DFT results

According to rev-vdW-DF2, an ordered monolayer of the sulfonic acid C6H6O3S (R-SO3H → RSO3* + H*, R = phenyl, H* on a surface anion) on unmodified GaN (10-10) surface (surface density 4.06 molecules per nm², 2 in each cell) (remark: this kind of calculation missed its lab check) has a monolayer height, measured from the uncoated surface's highest atom to the molecules' highest atom with H omitted of 6.8 Å.